DFT results

H added to a threefold-coordinated C atom (bonded to three Si) near the interface of SiO₂ with the polar surfaces of 4H-SiC, depth 1.0 Å in the 4H-SiC, SiO₂ on C-face (000-1), interface 2
functional: HSE06 hybrid DFT
remark: one site in one model; shallow levels aren't counted; a lower structure may be missing
thermodynamically stable charge state over the entire 4H-SiC band gap: 0.00 e